RPBE//rev-vdW-DF2 run on Ni(acac)2 adsorbed on Ni/Si-terminated NiSi(111) precovered with 2.6 Si per nm², 1.54 nm² cell, acac: acetylacetonate (remark: the same calculation in rev-vdW-DF2 missed its lab check on clean surfaces) finished: adsorption energy (negative if bound) = 0.61 eV
r2SCAN+rVV10 run on clean (0001) surface of ruthenium, inhibitor layer of ethanol (bound by EtOH → C2H5O* + ½ H2), 1.57 nm² periodic slab model (remark: this method missed its lab check on layers' densities and losses) finished: saturation coverage (until sites run out or further molecules gain over 0.7 eV less than the first) = 5.7 molecules per nm²
r2SCAN run on a-InGaZnO₄ with interstitial O, settles as a peroxide anion when the defect charge is 0, O coordination 1.84 Å (Ga) and 2.18 Å (In), partner O coordination 1.98 and 2.02 Å (both Zn) (remark: a learned potential made the glass; not checked against measurements, and a related check on crystals missed; one site in one model) finished: transition level above valence band (0/-2) = 0.67 eV
detailed balance with unit sticking on optB88-vdW//rev-vdW-DF2 run on cyclo[CH₂CH₂CH₂CHCH]* on Al-terminated Al₃Ti(110) (remark: the same calculation in rev-vdW-DF2 missed its lab check on binding energies) finished: log10 of the desorption rate constant in s⁻¹ (200 °C) = 10.5, log10 of the desorption rate constant in s⁻¹ (300 °C) = 11.4, log10 of the desorption rate constant in s⁻¹ (400 °C) = 12.0
PBEsol run on Y- and Mo-codoped o-ZrO₂ (Pca2₁), Y at 12.5% and Mo at 6.25% of the cation sublattice, 0 GPa, one Zr₂₆Y₄Mo₂O₆₄ quasirandom supercell, lowest of the unconstrained ferroelectric switching paths found, 32 formula units (remark: not checked against measurements; the path passes a structure below both polar states; its saddle is one of uniform reversal) finished: switching barrier = 12.9 meV per formula unit
r2SCAN run on near-interfacial V_O in an amorphous HfO₂/In₃GaZn₂O₈ bilayer, both layers amorphous, a-In₃GaZn₂O₈ side, 0.5 Å from interface 1, local coordination 1 Ga + 1 Hf + 1 Zn (remark: one site in one model; the glass itself may hold the carrier; a lower structure may be missing; the same calculation in HSE06 missed its lab check) finished: transition level above valence band of amorphous In3GaZn2O8 (+2/0) = 0.87 eV
optB88-vdW//rev-vdW-DF2 run on scission of surface-bound CH₃C(C)O into surface-bound CH₃CO and a carbon adatom on Rh(111) (remark: the same calculation in rev-vdW-DF2 missed its lab check) finished: activation barrier from the adsorbed reactant = 0.63 eV
HSE06 ΔSCF on r2SCAN geometries run on diamond cubic Si, germanium in an interstitial position, charge +2, atom: Ge with 10 Si at 2.50 to 2.79 Å, part of the defect (remark: such values missed their lab check; one k-point can split like atoms by about 0.3 eV) finished: core-level Ge 2p binding-energy shift (relative to Ge on Si's site at charge 0) = 1.88 eV
transition-state theory with Eckart tunneling on PBE0-D3(BJ)//ωB97X-D3(BJ) run on the gas-phase silylation Rh(acac)3 + SiH4 → Rh(SiH3)(acac)2 + Hacac, Hacac: acetylacetone (enol), acac: acetylacetonate (remark: not checked against measurements; part of the path wasn't followed, so the barrier may be higher) finished: log10 of the rate constant in cm³ molecule⁻¹ s⁻¹ (100 °C, high-pressure limit) = -27.5, log10 of the rate constant in cm³ molecule⁻¹ s⁻¹ (200 °C, high-pressure limit) = -24.3, log10 of the rate constant in cm³ molecule⁻¹ s⁻¹ (300 °C, high-pressure limit) = -22.3, log10 of the rate constant in cm³ molecule⁻¹ s⁻¹ (400 °C, high-pressure limit) = -20.8
r2SCAN run on the Σ21 (4-21)[11-2] symmetric tilt grain boundary in rock-salt HfN (remark: not checked against measurements) finished: grain boundary energy = 1.758 J/m², excess volume per area = 0.65 Å
r2SCAN+rVV10 run on wurtzite Al₀.₆₇Sc₀.₃₃N in which Zn replaces 12.5% of the cations and 4.17% of the N sites are left vacant for charge compensation, no applied stress, one SQS realization with cell contents Al₂₆Sc₁₆Zn₆N₄₆, uniformly poled (one domain) (remark: not checked against measurements) finished: elastic constant C11 = 264 GPa, elastic constant C12 = 138 GPa, elastic constant C13 = 119 GPa, elastic constant C33 = 181 GPa, elastic constant C44 = 91 GPa
HSE06 run on YAl₃N₄ (space group Cm, #8), boron substituting for nitrogen, ordered alloy, 2a site coordinated by 2 Al and 2 Y at an average distance of 1.99 Å, chemical potentials set to those of the pure elements (remark: not checked against measurements) finished: formation energy with Fermi level in mid gap = 3.26 eV, most stable charge with Fermi level in mid gap = 2 e, formation energy with Fermi level at valence band top (charge +4) = -2.35 eV, formation energy with Fermi level at valence band top (charge +2) = -0.48 eV, formation energy with Fermi level at valence band top (charge +1) = 1.87 eV, formation energy with Fermi level at valence band top (charge 0) = 4.41 eV
binary-encounter-Bethe (BEB) theory on Hartree-Fock orbitals with an ωB97M-V threshold run on gaseous Sn(NEtMe)4, name: tetrakis(ethylmethylamido)tin (remark: not checked against measurements) finished: total electron-impact ionization cross section at 8 eV = 0.105 Å², total electron-impact ionization cross section at 10 eV = 0.769 Å², total electron-impact ionization cross section at 12 eV = 1.98 Å², total electron-impact ionization cross section at 15 eV = 5.32 Å², total electron-impact ionization cross section at 20 eV = 14.6 Å², total electron-impact ionization cross section at 30 eV = 29.0 Å²
r2SCAN with HSE06 band edges run on zinc-blende GeSi (space group F-43m), interstitial H, in the growth that favours it most, with chemical potentials relative to the elements of -0.71 eV for H (remark: not checked against measurements) finished: formation energy with Fermi level at valence band top (charge +1) = 1.74 eV, formation energy with Fermi level at valence band top (charge 0) = 2.54 eV, formation energy with Fermi level at valence band top (charge -1) = 2.72 eV, formation energy with Fermi level in mid gap = 2.18 eV
PBEsol run on alpha-cristobalite SiO₂ (101) surface carrying 4.9 × 10¹⁴ single silanols/cm², band of the antisymmetric Mo-Cl stretch of Cl bonded to Mo (the lower in wavenumber of 2 such; one mode per cell) at the reacting site before the step O-MoCl4* + NH3 → O-MoCl3(NH2)* + HCl (earlier: MoCl5 binds at O-H and loses Cl as HCl), slab model with a cell area of 1.6 nm² finished: mean length of the stretching bonds = 2.277 Å
LAK + defect scattering theory run on rhombohedral Al5 Mo1 (space group R-3c, No. 167), chlorine displaced off-center from the aluminum lattice site, 18e sublattice of Al (remark: not checked against measurements) finished: residual resistivity in the dilute limit (averaged over directions) = 23.9 μΩ cm per at.%